GAM predicts that CrFe2ZnN (P4/mmm) (remark: doubtful) has an elastic modulus C44 of 52.06 GPa, a VRH Poisson's ratio of 0.242, a vL (polycrystal) of 5.386 km s⁻¹, a transverse acoustic velocity vT in polycrystalline form of 3.143 km s⁻¹ and a θD^el of 452.7 K.
GW (G0W0 from r²SCAN) predicts that monoclinic C6H3Cl2NO2 (P21/m) (pressure: 2 GPa) has a theoretical band gap of 4.65 eV.
WC gives CaBiF6 (P-3) an electronic density of states near the Fermi level (within about 0.4 eV) of 0.855 states/eV per atom.
DFT-PBEsol predicts that tetragonal In2GeS4 (I-4m2) (pressure: 8 GPa) has a V/N of 19.0 Å3/atom.